Relaxed structures from a DFT study of Be on In's site at the In core of the Lomer edge dislocation in InP (F-43m)

They can include metastable forms and reference structures, such as a clean host or a free molecule. Learned potentials proposed many of the starting structures, and made any amorphous part.

The defect in the dipole's cell (BeIn279P280, charge +1), relaxed in r2SCAN:
560
Lattice="20.6708 -20.9767 -2.0937 20.6722 20.9767 2.0832 0 0 16.707" pbc="T T T"
In 20.702 -18.76 -0.004
P 22.86 -17.255 -0.006
P 18.728 -17.208 -0.005
In 21.263 -12.771 -0.004
In 25.397 -12.796 -0.004
In 17.211 -12.65 -0.002
In 13.132 -12.452 -0.002
P 23.347 -11.261 -0.004
P 27.549 -11.334 -0.003
P 19.282 -11.201 -0.002
P 11.022 -11.098 0.003
P 15.233 -11.103 0.001
In 8.959 -6.928 0
In 13.126 -6.909 -0.009
In 17.202 -6.832 -0.005
In 21.212 -6.743 -0.005
In 25.36 -6.73 -0.007
In 29.584 -6.644 -0.007
In 33.806 -6.648 -0.009
P 11.036 -5.546 0.008
P 6.941 -5.44 0.01
P 15.134 -5.407 -0.021
P 19.137 -5.232 -0.003
P 23.242 -5.223 -0.006
P 27.418 -5.171 -0.008
P 35.975 -5.174 -0.009
P 31.696 -5.056 -0.008
In 12.427 -1.179 0.039
In 1.564 -0.763 0.003
In 5.719 -0.836 0.012
In 20.489 -0.779 -0.014
In 24.687 -0.734 -0.008
In 38.699 -0.734 -0.009
In 28.966 -0.645 -0.008
In 34.418 -0.645 -0.009
In 9.691 -1.154 0.058
P 16.795 -2.259 2.04
P 20.231 -20.207 2.083
In 23.124 -15.778 2.083
In 19.003 -15.743 2.084
P 25.28 -14.307 2.082
P 21.11 -14.248 2.084
P 17.117 -14.082 2.086
In 19.297 -9.751 2.083
In 23.365 -9.756 2.084
In 27.545 -9.782 2.081
In 11.033 -9.685 2.084
In 15.223 -9.695 2.086
P 8.924 -8.326 2.088
P 13.133 -8.311 2.082
P 17.271 -8.249 2.085
P 21.314 -8.217 2.086
P 25.449 -8.248 2.082
P 29.623 -8.198 2.081
In 11.029 -4.124 2.091
In 7.063 -4.006 2.092
In 15.006 -4.005 2.082
In 18.899 -3.76 2.077
In 23.019 -3.738 2.082
In 27.262 -3.659 2.081
In 36.125 -3.661 2.079
In 31.693 -3.506 2.08
P 9.08 -2.573 2.086
P 12.981 -2.583 2.09
P 5.254 -2.275 2.091
P 20.885 -2.223 2.083
P 25.048 -2.205 2.081
P 38.342 -2.206 2.079
P 29.365 -2.113 2.081
P 34.024 -2.114 2.079
In 8.517 2.036 2.099
In 13.563 2.005 2.077
In 4.213 2.192 2.091
In 17.832 2.17 2.079
In 22.011 2.208 2.08
In 26.102 2.251 2.082
In 37.283 2.252 2.079
In 29.916 2.759 2.081
In 33.468 2.76 2.08
P 11.025 3.218 2.085
P 6.461 3.619 2.088
P 15.591 3.615 2.082
P 19.852 3.708 2.08
P 23.984 3.764 2.082
P 27.809 4.073 2.082
P 35.576 4.072 2.08
P 31.692 4.474 2.081
In 8.938 8.034 2.095
In 13.102 8.018 2.086
In 17.319 8.166 2.081
In 21.445 8.184 2.074
In 25.502 8.322 2.082
In 29.583 8.525 2.083
P 11.024 9.616 2.088
P 15.165 9.63 2.085
P 19.369 9.708 2.082
P 23.425 9.765 2.078
P 27.48 9.872 2.085
In 25.524 14.137 2.083
In 17.36 14.239 2.084
In 21.514 14.231 2.083
P 23.594 15.748 2.084
P 19.482 15.751 2.084
In 20.703 -18.761 4.17
P 22.86 -17.256 4.171
P 18.728 -17.21 4.171
In 21.26 -12.769 4.17
In 25.396 -12.796 4.169
In 17.208 -12.646 4.173
In 13.131 -12.449 4.174
P 23.345 -11.26 4.17
P 27.548 -11.334 4.166
P 19.28 -11.198 4.172
P 11.027 -11.086 4.174
P 15.231 -11.098 4.173
In 8.952 -6.918 4.174
In 13.106 -6.909 4.173
In 17.196 -6.827 4.173
In 21.201 -6.733 4.171
In 25.357 -6.73 4.17
In 29.583 -6.644 4.169
In 33.805 -6.648 4.168
P 11.025 -5.537 4.174
P 6.937 -5.431 4.174
P 15.12 -5.421 4.173
P 19.125 -5.217 4.172
P 23.238 -5.222 4.171
P 27.416 -5.171 4.17
P 35.974 -5.174 4.168
P 31.695 -5.056 4.168
In 9.663 -1.212 4.174
In 12.403 -1.218 4.174
In 16.334 -0.853 4.172
In 1.566 -0.764 4.176
In 5.727 -0.833 4.175
In 20.484 -0.77 4.172
In 24.688 -0.735 4.17
In 38.7 -0.734 4.167
In 28.967 -0.646 4.169
In 34.419 -0.646 4.168
P 7.942 0.624 4.175
P 14.12 0.617 4.173
P 3.754 0.742 4.176
P 18.297 0.732 4.172
P 22.488 0.768 4.171
P 26.701 0.829 4.17
P 36.688 0.83 4.167
P 30.577 1.377 4.169
P 32.81 1.378 4.168
In 11.026 4.814 4.174
In 6.658 5.118 4.175
In 15.392 5.104 4.173
In 19.59 5.182 4.172
In 23.711 5.227 4.171
In 27.696 5.507 4.171
In 35.69 5.506 4.169
In 31.693 5.825 4.17
P 13.126 6.448 4.174
P 8.922 6.454 4.175
P 17.437 6.662 4.173
P 21.602 6.719 4.171
P 25.595 6.893 4.171
P 29.589 7.137 4.173
P 33.798 7.135 4.17
In 11.024 11.18 4.174
In 15.17 11.18 4.173
In 19.353 11.209 4.172
In 23.415 11.209 4.17
In 27.497 11.278 4.17
P 17.268 12.719 4.173
P 25.443 12.718 4.171
P 13.098 12.775 4.173
P 21.403 12.753 4.171
In 19.698 17.237 4.172
In 23.814 17.212 4.173
P 21.835 18.757 4.172
P 20.23 -20.206 6.259
In 23.119 -15.776 6.256
In 19.001 -15.743 6.259
P 25.276 -14.306 6.258
P 21.106 -14.246 6.258
P 17.115 -14.082 6.259
In 19.298 -9.751 6.261
In 23.364 -9.755 6.257
In 27.547 -9.785 6.256
In 11.034 -9.684 6.264
In 15.223 -9.695 6.26
P 8.925 -8.326 6.261
P 13.134 -8.311 6.265
P 17.271 -8.25 6.26
P 21.314 -8.217 6.257
P 25.45 -8.25 6.257
P 29.622 -8.199 6.257
In 11.029 -4.124 6.256
In 7.063 -4.006 6.257
In 15.006 -4.006 6.264
In 18.899 -3.76 6.266
In 23.019 -3.738 6.26
In 27.262 -3.659 6.258
In 36.124 -3.662 6.256
In 31.693 -3.507 6.257
P 9.08 -2.573 6.261
P 12.981 -2.583 6.258
P 5.254 -2.275 6.259
P 16.795 -2.259 6.305
P 20.885 -2.223 6.26
P 25.048 -2.205 6.26
P 38.341 -2.206 6.255
P 29.365 -2.113 6.258
P 34.024 -2.114 6.256
In 8.517 2.035 6.251
In 13.563 2.005 6.269
In 4.213 2.192 6.261
In 17.832 2.17 6.264
In 22.01 2.207 6.262
In 26.102 2.249 6.259
In 37.283 2.251 6.255
In 29.916 2.758 6.257
In 33.468 2.759 6.257
P 11.025 3.218 6.263
P 6.461 3.619 6.263
P 15.591 3.615 6.264
P 19.852 3.709 6.264
P 23.984 3.763 6.26
P 27.808 4.071 6.258
P 35.576 4.071 6.257
P 31.692 4.472 6.257
In 8.938 8.034 6.254
In 13.102 8.018 6.261
In 17.32 8.166 6.264
In 21.446 8.185 6.268
In 25.505 8.326 6.259
In 29.589 8.534 6.258
P 11.024 9.616 6.26
P 15.165 9.63 6.261
P 19.369 9.708 6.262
P 23.426 9.765 6.262
P 27.483 9.877 6.259
In 25.527 14.144 6.257
In 17.359 14.239 6.261
In 21.512 14.231 6.26
P 23.59 15.747 6.259
P 19.48 15.751 6.26
In 20.699 -18.759 8.346
P 22.854 -17.251 8.346
P 18.725 -17.208 8.348
In 21.262 -12.771 8.347
In 25.395 -12.795 8.345
In 17.21 -12.65 8.347
In 13.131 -12.452 8.349
P 23.345 -11.26 8.345
P 27.547 -11.334 8.345
P 19.281 -11.201 8.347
P 11.021 -11.098 8.345
P 15.232 -11.103 8.344
In 8.959 -6.928 8.349
In 21.212 -6.743 8.347
In 25.361 -6.732 8.346
In 29.584 -6.645 8.346
In 33.805 -6.648 8.345
P 11.036 -5.546 8.34
P 6.942 -5.438 8.339
P 19.137 -5.232 8.346
P 23.243 -5.224 8.347
P 27.417 -5.171 8.346
P 35.974 -5.174 8.344
P 31.696 -5.056 8.345
In 9.691 -1.154 8.29
In 12.427 -1.179 8.309
In 1.564 -0.764 8.35
In 5.719 -0.836 8.338
In 24.686 -0.734 8.349
In 38.699 -0.734 8.343
In 28.966 -0.646 8.347
In 34.418 -0.646 8.345
P 7.931 0.63 8.341
P 26.699 0.83 8.348
P 36.687 0.83 8.344
P 30.575 1.378 8.346
P 32.808 1.378 8.346
In 10.999 4.854 8.322
In 6.652 5.119 8.347
In 23.704 5.226 8.35
In 27.692 5.506 8.345
In 35.688 5.506 8.344
In 31.69 5.825 8.345
P 8.903 6.475 8.342
P 13.123 6.451 8.347
P 25.59 6.891 8.346
P 29.585 7.136 8.343
P 33.795 7.135 8.343
In 11.022 11.178 8.349
In 23.418 11.216 8.348
In 27.498 11.279 8.347
P 17.266 12.72 8.35
P 25.446 12.722 8.346
P 13.097 12.774 8.35
P 21.402 12.754 8.349
In 19.698 17.237 8.348
In 23.814 17.212 8.345
P 21.835 18.757 8.347
In 13.126 -6.909 8.355
In 17.203 -6.832 8.35
P 15.134 -5.407 8.367
In 20.489 -0.779 8.357
P 14.139 0.641 8.383
P 3.752 0.743 8.351
P 18.311 0.736 8.355
P 22.486 0.768 8.352
In 15.389 5.098 8.363
In 19.571 5.155 8.374
P 17.431 6.658 8.353
P 21.584 6.702 8.358
In 15.167 11.179 8.351
In 19.351 11.211 8.351
In 16.369 -0.861 8.458
P 9.136 -2.63 10.344
P 20.224 -20.202 10.437
In 23.12 -15.777 10.436
In 19 -15.742 10.436
P 25.274 -14.305 10.435
P 21.106 -14.246 10.436
P 17.115 -14.081 10.437
In 19.303 -9.756 10.436
In 23.369 -9.76 10.434
In 27.548 -9.786 10.435
In 11.025 -9.703 10.435
In 15.231 -9.707 10.434
P 8.92 -8.337 10.432
P 13.129 -8.339 10.426
P 17.275 -8.257 10.436
P 25.452 -8.251 10.435
P 21.32 -8.224 10.434
P 29.623 -8.199 10.434
In 7.049 -4.036 10.426
In 18.913 -3.778 10.436
In 23.021 -3.74 10.437
In 27.264 -3.659 10.435
In 36.126 -3.662 10.433
In 31.693 -3.507 10.434
P 12.985 -2.619 10.376
P 5.27 -2.274 10.435
P 20.892 -2.228 10.445
P 25.049 -2.206 10.436
P 38.344 -2.206 10.432
P 29.365 -2.113 10.435
P 34.025 -2.114 10.433
In 8.519 2.052 10.397
In 13.42 2.061 10.423
In 4.209 2.2 10.427
In 21.988 2.208 10.441
In 26.092 2.251 10.436
In 37.28 2.252 10.432
In 29.91 2.759 10.433
In 33.464 2.76 10.434
P 10.963 3.281 10.413
P 6.458 3.621 10.442
P 15.543 3.591 10.437
P 23.968 3.759 10.437
P 27.802 4.071 10.434
P 35.573 4.072 10.433
P 31.687 4.473 10.433
In 8.937 8.035 10.435
In 13.095 8.015 10.438
In 17.313 8.165 10.441
In 21.446 8.192 10.438
In 25.501 8.323 10.434
In 29.582 8.525 10.431
P 11.021 9.617 10.438
P 15.159 9.629 10.438
P 19.364 9.708 10.439
P 23.427 9.769 10.436
P 27.479 9.872 10.431
In 25.525 14.14 10.435
In 17.359 14.239 10.438
In 21.514 14.232 10.436
P 23.594 15.749 10.434
P 19.481 15.751 10.436
In 11.07 -4.21 10.461
In 15.083 -4.003 10.47
In 17.771 2.093 10.488
P 19.795 3.661 10.463
P 16.855 -2.237 10.618
In 20.699 -18.759 12.527
P 22.855 -17.251 12.526
P 18.725 -17.207 12.525
In 21.262 -12.771 12.525
In 25.396 -12.796 12.525
In 17.21 -12.649 12.526
In 13.132 -12.452 12.527
P 23.346 -11.26 12.524
P 27.548 -11.334 12.524
P 19.282 -11.201 12.526
P 11.022 -11.098 12.527
P 15.232 -11.102 12.526
In 8.932 -6.957 12.528
In 13.126 -6.968 12.527
In 17.216 -6.84 12.526
In 21.218 -6.751 12.525
In 25.362 -6.732 12.524
In 29.585 -6.646 12.523
In 33.806 -6.648 12.522
P 11.032 -5.604 12.528
P 15.115 -5.457 12.527
P 6.946 -5.429 12.528
P 19.15 -5.242 12.525
P 23.245 -5.226 12.525
P 27.419 -5.172 12.523
P 35.975 -5.174 12.521
P 31.697 -5.057 12.522
In 9.106 -1.502 12.528
In 13.071 -1.388 12.527
Be 16.978 -1.235 12.526
In 1.548 -0.769 12.53
In 5.645 -0.828 12.529
In 20.444 -0.759 12.525
In 24.674 -0.736 12.524
In 38.695 -0.734 12.52
In 28.961 -0.644 12.523
In 34.416 -0.645 12.522
P 18.124 0.535 12.525
P 7.941 0.672 12.528
P 3.723 0.772 12.53
P 14.043 0.82 12.527
P 22.465 0.76 12.524
P 26.689 0.828 12.524
P 36.685 0.831 12.52
P 30.571 1.379 12.522
P 32.805 1.378 12.522
In 10.994 4.85 12.527
In 6.651 5.124 12.528
In 15.374 5.083 12.526
In 19.573 5.175 12.525
In 23.703 5.227 12.524
In 27.691 5.505 12.522
In 35.688 5.506 12.521
In 31.689 5.826 12.522
P 13.115 6.449 12.527
P 8.901 6.476 12.528
P 17.419 6.653 12.526
P 21.589 6.711 12.525
P 25.589 6.891 12.523
P 29.584 7.136 12.521
P 33.795 7.135 12.521
In 11.022 11.178 12.527
In 15.166 11.179 12.527
In 19.35 11.212 12.526
In 23.416 11.216 12.525
In 27.491 11.269 12.52
P 17.266 12.72 12.526
P 25.446 12.722 12.525
P 13.096 12.775 12.527
P 21.402 12.755 12.525
In 19.701 17.236 12.525
In 23.819 17.209 12.522
P 21.842 18.757 12.522
P 16.855 -2.237 14.434
P 20.23 -20.206 14.614
In 23.12 -15.776 14.616
In 19.001 -15.742 14.614
P 25.276 -14.306 14.613
P 21.106 -14.245 14.614
P 17.115 -14.081 14.615
In 19.303 -9.756 14.616
In 23.369 -9.76 14.614
In 27.549 -9.786 14.614
In 11.025 -9.704 14.62
In 15.231 -9.707 14.618
P 8.92 -8.338 14.624
P 13.129 -8.339 14.628
P 17.275 -8.257 14.617
P 25.452 -8.251 14.613
P 21.321 -8.224 14.616
P 29.624 -8.199 14.612
In 11.07 -4.21 14.594
In 7.048 -4.037 14.631
In 15.083 -4.003 14.584
In 18.913 -3.778 14.615
In 23.021 -3.739 14.612
In 27.264 -3.659 14.611
In 36.126 -3.662 14.61
In 31.693 -3.506 14.61
P 5.27 -2.274 14.623
P 20.891 -2.227 14.605
P 25.049 -2.206 14.612
P 38.344 -2.206 14.609
P 29.365 -2.112 14.611
P 34.025 -2.114 14.61
In 13.419 2.061 14.631
In 17.771 2.093 14.563
In 4.209 2.2 14.632
In 21.988 2.207 14.608
In 26.092 2.25 14.612
In 37.28 2.253 14.609
In 29.91 2.76 14.611
In 33.464 2.761 14.61
P 10.963 3.281 14.642
P 6.458 3.622 14.615
P 15.543 3.591 14.616
P 19.795 3.66 14.588
P 23.968 3.759 14.611
P 27.801 4.071 14.611
P 35.573 4.073 14.61
P 31.687 4.473 14.611
In 8.937 8.035 14.621
In 13.095 8.015 14.616
In 17.313 8.165 14.611
In 21.445 8.191 14.611
In 25.502 8.323 14.611
In 29.582 8.525 14.611
P 11.022 9.617 14.617
P 15.16 9.629 14.615
P 19.364 9.708 14.613
P 23.427 9.768 14.612
P 27.48 9.873 14.611
In 25.525 14.143 14.612
In 17.36 14.239 14.614
In 21.514 14.232 14.613
P 19.483 15.752 14.614
P 23.595 15.751 14.613
P 9.135 -2.631 14.712
P 12.984 -2.619 14.678
In 8.519 2.053 14.66
In 16.368 -0.86 16.594
P 7.931 0.63 16.715
P 14.139 0.641 16.671
P 3.752 0.743 16.709
P 18.311 0.736 16.696
P 22.486 0.768 16.698
P 26.7 0.831 16.7
P 36.687 0.83 16.697
P 30.575 1.378 16.699
P 32.808 1.379 16.698
In 10.999 4.854 16.733
In 6.652 5.119 16.71
In 15.389 5.097 16.69
In 19.571 5.154 16.677
In 23.704 5.226 16.698
In 27.692 5.505 16.7
In 35.689 5.506 16.698
In 31.69 5.826 16.699
P 8.903 6.475 16.714
P 13.123 6.451 16.707
P 17.431 6.657 16.699
P 21.584 6.701 16.691
P 25.59 6.891 16.7
P 29.585 7.136 16.701
P 33.796 7.135 16.699
In 11.023 11.178 16.706
In 15.168 11.179 16.703
In 19.351 11.21 16.701
In 23.417 11.216 16.699
In 27.491 11.269 16.703
P 17.267 12.72 16.703
P 25.446 12.722 16.699
P 13.097 12.774 16.704
P 21.403 12.755 16.701
In 19.701 17.236 16.703
In 23.819 17.208 16.704
P 21.842 18.757 16.704
